DFT results

tetragonal Pt₂SrSb₂ (space group P4/nmm, tetragonal), (100) surface, outermost layer Pt2SrSb2, subsurface Pt2SrSb2 by r²SCAN => specific surface energy 0.60 J/m2